DFT results

| Compound | Space group | Case | Theory | Remark | Magnetization M [Bohr magnetons per atom] | expt. |
|---|---|---|---|---|---|---|
| CrAs | I41md | on the lattice of VAs | HSE06 | doubtful: the run may have ended in a false, metastable or unconverged electronic or spin state | 0.87 | CrAs (zincblende, F-43m): saturation moment per atom 1.5 μB (film, 300 K, epitaxial on GaAs(001), field in plane, SQUID magnetometry) |